Q: What does r2SCAN give for Ce on Ga's site in ZnInGaO4 in R3m?
A: The minimum Ce–O interatomic distance in charge state +1 is 2.13 angstrom and the off-center displacement of Ce (charge state +1) is 0.08 angstrom.

Q: What does DD-RSH-CAM give for Ce on Sn's site in rutile SnO2 in P42/mnm (remark: this charge state isn't settled)?
A: The minimum Ce–O interatomic distance in charge state +2 is 2.14 angstrom, the off-center displacement of Ce (charge state +2) is 0.08 angstrom, the minimum Ce–O interatomic distance in charge state +1 is 2.09 angstrom, the off-center displacement of Ce (charge state +1) is 0.25 angstrom, the minimum Ce–O interatomic distance in charge state 0 is 2.19 angstrom and the off-center displacement of Ce (charge state 0) is 0.00 angstrom.

Q: What does r2SCAN give for substitutional Ce on the Zr site in baddeleyite (zirconium(IV) oxide)?
A: The minimum Ce–O interatomic distance in charge state +2 is 2.13 angstrom, the off-center displacement of Ce (charge state +2) is 0.19 angstrom, the minimum Ce–O interatomic distance in charge state -1 is 2.22 angstrom and the off-center displacement of Ce (charge state -1) is 0.07 angstrom.

Q: What does HSE06 give for substitutional Ce on the Hf site in hafnium(IV) oxide in #29 (remark: this charge state isn't settled)?
A: The minimum Ce–O interatomic distance in charge state +2 is 2.08 angstrom, the off-center displacement of Ce (charge state +2) is 0.15 angstrom, the minimum Ce–O interatomic distance in charge state 0 is 2.10 angstrom, the off-center displacement of Ce (charge state 0) is 0.10 angstrom, the minimum Ce–O interatomic distance in charge state -1 is 2.20 angstrom and the off-center displacement of Ce (charge state -1) is 0.12 angstrom.

Task: estimate the HSE06 result for substitutional Ce on the Ti site in anatase (titanium(IV) oxide).
Answer: minimum Ce–O interatomic distance in charge state +4 2.08 angstrom, off-center displacement of Ce (charge state +4) 0.15 angstrom, minimum Ce–O interatomic distance in charge state +3 2.07 angstrom, off-center displacement of Ce (charge state +3) 0.09 angstrom, minimum Ce–O interatomic distance in charge state +2 2.09 angstrom and off-center displacement of Ce (charge state +2) 0.10 angstrom

Q: What does r2SCAN give for substitutional Ce on the Si site in disilicon dinitride oxide in #36 (remark: this charge state isn't settled)?
A: The minimum Ce–O interatomic distance in charge state -2 is 2.23 angstrom and the off-center displacement of Ce (charge state -2) is 0.87 angstrom.